Simulation summary

Compound  Case  Method  Remark  Distortion energy of the amorphous matrix at the saddle point for migration [eV]
amorphous Al2O3 with one added Rh atom  charge +1, mean over cells  r²SCAN  a learned potential made the glass  2.45